Calculated properties

Task: estimate the GW (G₀W₀@PBEsol) result for HfZr2TiO8 in I-4.
Answer: computed smallest direct gap 5.404 eV

Q: What does PBE+D3 give for InSbTe3 in Cm (at 0.5 GPa)?
A: The cell volume per atom is 38 Å3/atom.

Task: estimate the rVV10 result for 2H-WTe2 in P63/mmc.
Answer: average electron effective mass 0.46 mₑ

Task: estimate the DFT-PBE result for fcc Ti.
Answer: near-Fermi-level density of states (DOS, window half-width ≈ 0.2 eV) 1.735 states/eV per atom, average band velocity magnitude at EF 3.348 10⁵ m/s, G_VRH 36.74 GPa, E_Hill 98.96 GPa, elastic stiffness constant C11 132.4 GPa and elastic stiffness constant C12 95.09 GPa
Experimentally, Ti (P63/mmc) has a shear modulus of 45 GPa. Experimentally, Ti (hcp, P63/mmc) has a Young's modulus of 106 GPa.

Q: What does DFT-PBEsol give for ordered Ge₀.₂₅Si₀.₇₅ in R3m (+1.5% biaxial strain parallel to (0001))?
A: The E_strained − E_unstrained is 5.756 meV/atom and the mean in-plane normal stress in the tension-positive convention is 2.849 GPa.

Q: What does DFT-PBEsol give for ZnCdS2 in P4/mmm?
A: The theoretical density is 5.585 g/cm3, the mean nearest-neighbour distance is 2.620 Å, the lattice parameter a is 3.705 Å, the unit-cell parameter c is 5.240 Å and the average of the 6 shortest interatomic distances from the Zn site is 2.620 Å.

Task: estimate the DFT-PBEsol result for AgAl in P4/nmm.
Answer: theoretical density 6.881 g/cm3, mean nearest-neighbour distance 2.715 Å, lattice parameter a 3.439 Å, unit-cell parameter c 5.504 Å and average of the 10 shortest interatomic distances from the Ag site 2.795 Å

Task: estimate the PET-OMat-S (machine-learned potential) result for HfOS₃Sn in Cm.
Answer: cell volume per atom 21 Å3/atom

Task: estimate the DFT-PBE result for ordered Sc₀.₆In₀.₄N in I4/mmm (uniaxial [001] strain of +0.75%).
Answer: average electron effective mass 0.31 mₑ

Q: What does SevenNet-l3i5 (machine-learned potential) give for Si₄Ti₂VZr in Pmm2 (remark: doubtful: it relaxed to a cell whose proportions differ from the given one's by over 8%)?
A: The lowest ω_opt(Γ) (< 0 if imaginary) is 55.43 1/cm.

Task: estimate the DFT-PBEsol result for C₂SiZr in P3m1.
Answer: cell volume per atom 13 Å3/atom

Task: estimate the GFN1-xTB (tight binding) result for a sheet of MoSSe.
Answer: lowest ω_opt(Γ) (< 0 if imaginary) 175.1 1/cm

Task: estimate the RPBE result for Cu2FeSnS4 in I-42m (+4.5% uniaxial strain along [110], other dimensions held).
Answer: net magnetic moment μ 0.5 μ_B/atom

Task: estimate the DFT-PBE result for O₃RuSr in C2/m ((100) biaxial strain, ε∥ = +2%, ε⊥ = 0).
Answer: mean nearest-neighbour distance 2.163 Å, minimum distance from Ru to its nearest neighbors 1.978 Å and distance from Ru to its farthest first-shell neighbor 2.023 Å

Q: What does HSEsol give for NbO₆RuSr₂ in P4/mbm?
A: The max. atomic spin moment ms is 0.862 μB.

Q: What does DFT-PBE give for PbTiO3 in Pm-3m (remark: doubtful)?
A: The average electron effective mass is 0.70 mₑ.

Q: What does BKS (force field) give for low cristobalite (O₂Si) (uniaxial [100] strain of +1.2%)?
A: The E_strained − E_unstrained is 0.384 meV/atom and the applied uniaxial stress (σ > 0 for tension) is 0.696 GPa.

Q: What does rev-vdW-DF2 give for ordered WSe₀.₂₅Te₁.₇₅ in P3m1 (uniaxial [11̄00] strain of -2%) (remark: doubtful)?
A: The harmonic mean of the directional hole effective masses is 0.631 mₑ.

Q: What does DFT-HSE06 give for calcite-type BCrO₃?
A: The computed band-gap energy is 4.1 eV.

Task: estimate the revTPSS result for ordered MgS₀.₅Se₀.₅ in R3̄m.
Answer: cell volume per atom 19 Å3/atom

Q: What does DFT-PBE give for Ag₃Au in Pm3̄m (using the Ag₃In cell parameters) (remark: doubtful)?
A: The average band velocity magnitude at EF is 10.01 10⁵ m/s.

Task: estimate the DFT-PBE result for CoMo₂NiP₂ in P6̄2m (shear strain of +4.5% between the [0001] and [11̄00] directions).
Answer: mean nearest-neighbour distance 2.279 Å, minimum distance from Co to its nearest neighbors 2.190 Å and distance from Co to its farthest first-shell neighbor 2.875 Å

Q: What does DFT-PBE give for MoN₂Zr in P6̄m2?
A: The near-Fermi-level density of states (DOS, window half-width ≈ 0.2 eV) is 0.255 states/eV per atom and the average band velocity magnitude at EF is 2.215 10⁵ m/s.

Task: estimate the DFT (LDA) result for hcp Hf in P6₃/mmc (uniaxial [112̄0] strain of -1%).
Answer: near-Fermi-level density of states (DOS, window half-width ≈ 0.2 eV) 0.842 states/eV per atom and average band velocity magnitude at EF 3.772 10⁵ m/s